First-principles data

Task: estimate the OFR2 result for SrZrPI in R3m (remark: doubtful: the average over energy may be far from the value at the Fermi level itself, and can even change the other way).
Answer: density of states within about 0.4 eV of the Fermi level 0.616 states/eV per atom

Task: estimate the PBEsol+SOC result for V5Ta in P2/m, monoclinic.
Answer: density of states within about 0.4 eV of the Fermi level 1.558 states/eV per atom

Task: estimate the HSE06 result for a Zn_Al center in AlIn2Zr in I4/mmm, tetragonal (1 in 9).
Answer: density of states within about 0.4 eV of the Fermi level 0.301 states/eV per atom

Q: What does r2SCAN+rVV10 give for an Al_Ge center (site 5 of 7) in Ge7C5 in Cm, monoclinic (1 in 21)?
A: The density of states within about 0.4 eV of the Fermi level is 0.100 states/eV per atom.

Task: estimate the LDA result for Zr5Ge3N in P63/mcm.
Answer: density of states within about 0.4 eV of the Fermi level 0.469 states/eV per atom

Task: estimate the SG4 result for Zn2WTi3 in P4/mmm, tetragonal.
Answer: density of states within about 0.4 eV of the Fermi level 0.895 states/eV per atom

Task: estimate the PBEsol result for a Cu_Au center (site 1 of 3) in AgAu5Pd2 in Pbam, orthorhombic (1 in 20).
Answer: density of states within about 0.4 eV of the Fermi level 0.365 states/eV per atom

Q: What does HSE06 give for CuNiV2 in P4/mmm, tetragonal?
A: The density of states within about 0.4 eV of the Fermi level is 0.662 states/eV per atom.

Task: estimate the r2SCAN result for a Pt_Rh center (next to 8 Al and 6 Rh) in Al3CuRh4 in Pmmm, orthorhombic (1 in 16).
Answer: density of states within about 0.4 eV of the Fermi level 0.361 states/eV per atom

Q: What does HSE06 give for a neutral Vac_O center in CuAgO2 in P6_3/mmc, hexagonal (32-atom cell)?
A: The density of states within about 0.4 eV of the Fermi level is 0.070 states/eV per atom, the spin polarisation near the Fermi level is -96.43 %, the net spin moment of the cell is 14 μB and the largest spin moment on one atom is 1.060 μB.

Q: What does HSE06+D3(BJ) give for Hf3TaS2Se6 in P2/m?
A: The density of states within about 0.4 eV of the Fermi level is 0.246 states/eV per atom.

Task: estimate the HSE06 result for In3Ti9O2 in P-3m1, trigonal.
Answer: density of states within about 0.4 eV of the Fermi level 0.572 states/eV per atom